DFT results

formula & case & method & remark & ⁷¹Ga quadrupole coupling C_Q (eQV_zz/h) [MHz] & electric field gradient asymmetry parameter \\
\hline
amorphous InGaZnO4 (cooled at 270 K/ps) & Ga atom (bonded to 3 O; to 4 O without the defect; 1.80 Å from the defect) at an O vacancy (charge 0; the missing O was bonded to 2 Ga and 1 Zn; nearest metals Zn at 1.6 Å, Ga at 1.8 Å, Ga at 1.8 Å, Zn at 3.2 Å and In at 3.4 Å) & r²SCAN & such values missed their lab check; a learned potential made the glass & 15.1 & 0.65 \\